Task: estimate the HSE06 result for substitutional N on an O site near the amorphous Al2O3/amorphous In3GaZn2O8 interface (2.4 Å from interface 1 in a-In3GaZn2O8, coordinated by 2 Ga and 1 Zn) (remark: one site in one model; a metastable level; the glass itself may hold the carrier; includes a wider rearrangement of the stack; not converged with the cell's size; its depth differs with its charge; this method missed its lab check; includes rebonding).
Answer: vertical trap level ET − EV(a-In3GaZn2O8) for charge +4 → +5 0.46 eV, Franck-Condon shift in the final state of the +4 → +5 charge transition 1.57 eV and total mass-weighted displacement, +5/+4 7.0 amu^½ Å